First-principles data

- amorphous InGaZnO4, O atom (neighbours Zn at 1.91 Å (which has 4 O), Zn at 2.06 Å (5 O), In at 2.15 Å (5 O), In at 2.35 Å (6 O); 1.79 Å from the defect) at an O vacancy (charge +2; the missing O was bonded to 1 In, 1 Ga and 1 Zn; nearest metals In at 2.1 Å, Ga at 2.3 Å, Zn at 2.4 Å, In at 3.0 Å and In at 3.4 Å): LAK with a full core hole on r²SCAN geometries (remark: such values missed their lab check; a learned potential made the glass) E_onset(with defect) − E_onset(without defect) for the same atom's O K-edge absorption -0.22 eV, O K-edge XAS spectral centroid relative to that of the same atom in the absence of the defect -0.19 eV